{"compound": "a-InGaZnO4 at a low density of 5.53 g/cm³", "system": "In atom (neighbours O at 2.07, 2.09, 2.16, 2.17 and 2.21 Å; nearest metal Ga at 3.00 Å; 5.84 Å from the defect) at an O vacancy holding one H (charge 0; as H on metal; the missing O was bonded to 1 In, 1 Ga and 1 Zn; nearest metals Ga at 1.7 Å, Zn at 2.2 Å, In at 2.6 Å, Zn at 3.1 Å and Zn at 3.5 Å)", "method": "r2SCAN", "remark": "not checked against measurements; a learned potential made the glass; this method's Ga and In couplings were 30 to 70% too small in two measured radicals; the isotropic part lacks core polarization; this form is never the stable one in HSE06", "isotropic ¹¹⁵In hyperfine coupling [MHz]": 187, "principal ¹¹⁵In hyperfine value (smallest in size) [MHz]": 183, "principal ¹¹⁵In hyperfine value (middle in size) [MHz]": 183, "principal ¹¹⁵In hyperfine value (largest in size) [MHz]": 195}